Calculated properties

At the HSE06 ΔSCF on r2SCAN geometries level, the nearest metal to an H on metal at an O vacancy holding one H (charge +1) in a-InZnO (In:Zn = 1:1) (remark: not checked against measurements; a learned potential made the glass; without the cell's charged background, about 0.2 eV higher per unit of positive charge; some sites include a lasting rearrangement of the glass) shows a core-level In 3d binding-energy shift (relative to its element's mean in the defect-free film, mean over 7 sites where that is In) of 0.12 eV, a core-level In 3d binding-energy shift (relative to its element's mean in the defect-free film, lowest of 7 sites where that is In) of -0.16 eV, a core-level In 3d binding-energy shift (relative to its element's mean in the defect-free film, highest of 7 sites where that is In) of 0.65 eV, a core-level In 3d binding-energy shift (relative to its element's mean in the defect-free film, mean over the 4 sites where it's bonded to 4 O and 1 H) of 0.30 eV and a core-level In 3d binding-energy shift (relative to its element's mean in the defect-free film, mean over the 3 sites where it's bonded to 5 O and 1 H) of -0.11 eV.
According to PBEsol on HSE06 geometries, the $\mathrm{Zr_{Si}}$-$\mathrm{Cu_{i}}$ associate in alpha-quartz SiO$_2$ (P3$_2$21, trigonal) (charge +2, spin 1/2, about C1 symmetry, nucleus: Si with 4 O at 1.59 to 1.66 Å, 2.82 Å from the atom with the most spin) has a net spin on the atom (in its Voronoi cell) of 0.001 electrons.
According to PBEsol on HSE06 geometries, the $\mathrm{Al_{La}}$-$\mathrm{Al_{La}}$ associate in hexagonal La$_2$O$_3$ (charge +1, spin 1/2, about C1 symmetry, nucleus: Al with 4 O at 1.77 to 1.86 Å and 1 Al at 2.65 Å, part of the defect, 5.96 Å from the atom with the most spin) (remark: the isotropic part lacks core polarization) has an isotropic ²⁷Al hyperfine coupling a of -0.13 MHz and an axial ²⁷Al hyperfine coupling b (A∥ = a + 2b) of 0.09 MHz.
At the HSE06 on r2SCAN geometries level, a lattice O atom given an initial recoil energy in HfO$_2$ (baddeleyite-type monoclinic cell, a < b < c, β = 99°, recoil atom bonded to 3 Hf, 192-atom supercell at 0 K, PKA direction [-0.48 0.21 1], 46° off the direction to a bonded neighbour, impact parameter 1.1 Å to the O atom 2.5 Å ahead, single trajectory, PKA energy 88.7 eV) (remark: not checked against measurements; the pseudopotentials are a few % off in the closest collision) shows a potential energy over the perfect crystal's (at the trajectory's highest frame) of 61.75 eV.
At the ωB97X-D3(BJ) level, the insertion MoCl$_5$(g) + GeH$_2$(g) → Mo(GeH$_2$Cl)Cl$_4$(g) shows a Mo-Cl distance (reacting bond in the first reactant) of 2.28 Å, a Mo-Cl Mayer bond order (reacting bond in the first reactant) of 1.13 and a Hirshfeld charge on the Mo in the first reactant of 0.65 e.
According to RPBE, an As dangling-bond defect (two As–Ga back bonds, one As–Al) in the interfacial region of Al$_2$O$_3$ on As-terminated GaAs(001) (1.0 Å into the GaAs from interface 2, the lower As-terminated (001) face of GaAs against Al2O3, total charge 0, reaction: As-H + HF → As-F + H2) (remark: one path at one site in one model; an end point may not be fully relaxed; the path dips below its end; not checked against measurements) has a reaction energy (final less initial state) of 0.01 eV.
At the DFT (r2SCAN) level, a Ga atom (bonded to 5 O; 4.00 Å from the defect) at an O vacancy with one H 2.4 Å away (charge -1; as H on metal; the missing O was bonded to 3 Ga; the metals nearest to the vacant site are Ga at 1.4 Å, Zn at 2.0 Å, Ga at 2.3 Å, Zn at 3.0 Å and Ga at 3.2 Å) in amorphous multicomponent oxide with In, Ga and Zn cations in a mole ratio of 1:2:1 (remark: such values missed their lab check; a learned potential made the glass; metals trap two of the electrons, and in HSE06 such forms are almost never as stable as charge +1) shows a quadrupole coupling C_Q of ⁷¹Ga of -26.8 MHz and a field-gradient asymmetry η of 0.65.
According to PW6B95-D3(BJ)//ωB97X-D3(BJ), the gas-phase ligand transfer SiH$_2$(OCH$_3$)$_2$ + SiH$_4$ → SiH$_3$OCH$_3$ + SiH$_3$OCH$_3$ (remark: not checked against measurements) has a reaction enthalpy at 298 K of 29.4 kJ/mol.